DFT results

* Cs2KRbAu4Se4 (Imm2), -1% uniaxial strain along [100]: GGA-PBEsol energy relative to the unstrained cell 0.394 meV/atom, uniaxial stress, positive in tension -0.387 GPa
* MgZrF6 (R-3): r2SCAN meta-GGA volume 15.8 Å³/atom
* BN (F-43m), uniaxial strain ∥ [001]: -1.2%: GGA-PBEsol lowest optical phonon at the zone centre (negative if imaginary) 1058 cm⁻¹, mean lattice thermal conductivity at 300 K 933.5 W/(m K), lattice thermal conductivity across the c axis at 300 K 941.7 W/(m K), lattice thermal conductivity along the c axis at 300 K 917.0 W/(m K), mean lattice thermal conductivity at 300 K with a single isotope of each element 1959 W/(m K) [measured: unstrained BN (cubic, F-43m): thermal conductivity 6 W/(cm K), or 600 W/(m K) (polycrystal), thermal conductivity 6 W/(cm K) (300 K); unstrained BN (zincblende, F-43m): thermal conductivity 7.4 W/(cm K), or 740 W/(m K)]
* ZrGeO4 (I41/amd), +1% biaxial strain in the (001) plane: GGA-PBEsol lowest optical phonon at the zone centre (negative if imaginary) 112.9 cm⁻¹, mean lattice thermal conductivity at 300 K 13.33 W/(m K), lattice thermal conductivity across the c axis at 300 K 12.08 W/(m K), lattice thermal conductivity along the c axis at 300 K 15.82 W/(m K), mean lattice thermal conductivity at 300 K with a single isotope of each element 13.54 W/(m K)
* Ga2Al2P3Sb (R3m): PET-MAD-S 1.6 (machine-learned potential) lowest optical phonon at the zone centre (negative if imaginary) 50.94 cm⁻¹
* Sn3Si4Ge7 (R3m): GGA-PBEsol lowest optical phonon at the zone centre (negative if imaginary) 31.05 cm⁻¹, mean lattice thermal conductivity at 300 K 18.34 W/(m K), lattice thermal conductivity along the c axis at 300 K 10.47 W/(m K), mean lattice thermal conductivity at 300 K with a single isotope of each element 20.62 W/(m K)
* Ba2FeO2F2 (I4/mmm): HSE06 hybrid DFT bulk modulus 85 GPa
* PtAl (P4/nmm): r2SCAN meta-GGA resistivity times mean free path, ρλ (in the basal plane) 9.362 10⁻¹⁶ Ω m², resistivity times mean free path, ρλ (along c) 10.86 10⁻¹⁶ Ω m², energy relative to the P213 structure 98.41 meV/atom
* Cu2GeSSe2 (Cmc21), +2.4% biaxial strain in the (010) plane, other dimensions held: MACE-MPA-0 (machine-learned potential) energy relative to the unstrained cell 9.574 meV/atom, mean in-plane stress, positive in tension 2.864 GPa
* Ti2Ni2InSb (I-42d): WC calculated band gap 0.45 eV
* LT-ZrMo2O8: HSE06 hybrid DFT calculated band gap 4.64 eV
* Ti2Rh (I4/mmm), uniaxial strain ∥ [001]: -3%: r2SCAN meta-GGA lowest optical phonon at the zone centre (negative if imaginary) 177.5 cm⁻¹
* Zr2TaNb5S12 (P1): vdW-DF-C09 (remark: doubtful) hole mass (harmonic mean over directions) 3.673 m_e
* Ti3AuRh2 (P4/mmm): PET-OMat-S (machine-learned potential) elastic constant C44 63.34 GPa, Poisson's ratio (Hill average) 0.355, longitudinal speed of sound in a polycrystal 4.849 km/s, transverse speed of sound in a polycrystal 2.298 km/s, elastic Debye temperature 307.5 K
* AgCuAl2S4 (I-42m), on the lattice of AgCuAl2Se4: DFT-LDA calculated band gap 0.56 eV
* La2GaAl2Ge (P-6m2), -0.5% biaxial strain in the (0001) plane: mBEEF volume 23.5 Å³/atom
* Ba2ScBiO6 (R-3), biaxially strained by +2% in the (0001) plane: SevenNet-0 (machine-learned potential) energy relative to the unstrained cell 8.261 meV/atom, mean in-plane stress, positive in tension 4.245 GPa
* Mo2SSe3 (C2/m): r2SCAN+D3(BJ) lattice constant a 26.38 Å, lattice constant b 3.267 Å, lattice constant c 5.656 Å, density 6.420 g/cm³, mean distance to the nearest neighbour 2.463 Å, β of the conventional cell 101.9 °
* NbTi3C2 (Pm): GGA-PBEsol volume 13.1 Å³/atom
* HfSn2PtS8 (C2/m), biaxially strained by +3% in the (100) plane: HSE06 hybrid DFT calculated smallest direct gap 1.779 eV, energy relative to the unstrained cell 8.546 meV/atom, mean in-plane stress, positive in tension 1.904 GPa
* AgInTe2 (I-42d), at 1 GPa: GGA-PBEsol lowest optical phonon at the zone centre (negative if imaginary) 26.93 cm⁻¹
* TaWCr2 (Fm-3m): r2SCAN meta-GGA elastic constant C44 82.19 GPa, Poisson's ratio (Hill average) 0.324, longitudinal speed of sound in a polycrystal 5.471 km/s, transverse speed of sound in a polycrystal 2.791 km/s, elastic Debye temperature 385.4 K
* SrGeP (P4/nmm): r2SCAN meta-GGA density of states within about 0.2 eV of the Fermi level 0.291 states/eV per atom
* MgZrCd (P4/nmm): r2SCAN meta-GGA formation energy -0.12 eV/atom